Calculated properties

According to G0W0@r2SCAN, In3SiS4 (I-43m) has a G0W0 band narrowing at the Fermi level (r2SCAN starting point) of -1 %, an occupied bandwidth from G₀W₀ on top of r²SCAN of 6.57 eV and a quasiparticle residue Z<sub>F</sub> at the Fermi surface in G₀W₀ starting from r2SCAN of 0.66.